First-principles data

r²SCAN predicts that an In atom (neighbours O at 2.08, 2.09, 2.12 and 2.35 Å; H at 1.91 Å; nearest metal Zn at 3.03 Å; 1.91 Å from the defect) at an O vacancy holding one H (charge 0; as H on metal; the missing O was bonded to 1 In and 2 Zn; nearest metals Zn at 1.6 Å, In at 2.1 Å, Zn at 2.3 Å, In at 2.9 Å and Zn at 3.4 Å) in non-crystalline In-Zn oxide of metal composition In:Zn = 1:1 (remark: not checked against measurements; a learned potential made the glass; this method's Ga and In couplings were 30 to 70% too small in two measured radicals; the isotropic part lacks core polarization; this form is never the stable one in HSE06) has an isotropic hyperfine constant A_iso of ¹¹⁵In of 204 MHz, a weakest principal hyperfine coupling to the indium-115 nucleus of 193 MHz, a ¹¹⁵In HFCC (intermediate-magnitude principal component) of 194 MHz and a largest-magnitude eigenvalue of the In-115 hyperfine matrix of 224 MHz.

r²SCAN predicts that an In atom (neighbours O at 2.12, 2.13, 2.17, 2.17, 2.19 and 2.61 Å; nearest metal Ga at 3.04 Å; 4.5 Å from the defect) at an O vacancy with one H 2.0 Å away (charge 0; as H on metal; the missing O was bonded to 1 In, 1 Ga and 1 Zn; the metals nearest to the vacant site are Ga at 1.7 Å, In at 2.3 Å, Zn at 2.6 Å, Zn at 2.9 Å and Ga at 3.4 Å) in amorphous multicomponent oxide with In, Ga and Zn cations in a mole ratio of 2:1:1 (remark: not checked against measurements; a learned potential made the glass; this method's Ga and In couplings were 30 to 70% too small in two measured radicals; the isotropic part lacks core polarization; this form is never the stable one in HSE06) has an isotropic hyperfine constant A_iso of ¹¹⁵In of 35.7 MHz, a weakest principal hyperfine coupling to the indium-115 nucleus of 34.9 MHz, a ¹¹⁵In HFCC (intermediate-magnitude principal component) of 35.0 MHz and a largest-magnitude eigenvalue of the In-115 hyperfine matrix of 37.2 MHz.

r²SCAN predicts that an In atom (neighbours O at 2.08, 2.16, 2.20 and 2.44 Å; nearest metal Ga at 3.06 Å; 2.11 Å from the defect) with the most spin in its sphere at an O vacancy holding one H (charge 0; as H on metal; the missing O was bonded to 1 In and 2 Ga; nearest metals Ga at 1.7 Å, In at 2.1 Å, Ga at 2.4 Å, In at 3.0 Å and Ga at 3.6 Å) in non-crystalline In-Ga oxide of metal composition In:Ga = 1:2 (remark: not checked against measurements; a learned potential made the glass; it may ionize in a larger cell; this method's Ga and In couplings were 30 to 70% too small in two measured radicals; the isotropic part lacks core polarization; this form is never the stable one in HSE06) has an isotropic hyperfine constant A_iso of ¹¹⁵In of 5859 MHz, a weakest principal hyperfine coupling to the indium-115 nucleus of 5785 MHz, a ¹¹⁵In HFCC (intermediate-magnitude principal component) of 5790 MHz and a largest-magnitude eigenvalue of the In-115 hyperfine matrix of 6002 MHz.

HSE06 on r2SCAN geometries predicts that an In atom (neighbours O at 2.10, 2.13, 2.16, 2.25 and 2.39 Å; nearest metal Zn at 3.19 Å; 3.67 Å from the defect) at an O vacancy (charge +1; the missing O was bonded to 1 In, 1 Ga and 2 Zn; nearest metals Ga at 2.0 Å, In at 2.1 Å, Zn at 2.7 Å, Zn at 2.8 Å and In at 3.3 Å) in underdense amorphous InGaZnO4 of density 4.75 g/cm³ (remark: not checked against measurements; a learned potential made the glass; this method's Ga and In couplings were 30 to 70% too small in two measured radicals; the isotropic part lacks core polarization; this form is never the stable one in HSE06) has an isotropic hyperfine constant A_iso of ¹¹⁵In of 768 MHz, a weakest principal hyperfine coupling to the indium-115 nucleus of 736 MHz, a ¹¹⁵In HFCC (intermediate-magnitude principal component) of 740 MHz and a largest-magnitude eigenvalue of the In-115 hyperfine matrix of 826 MHz.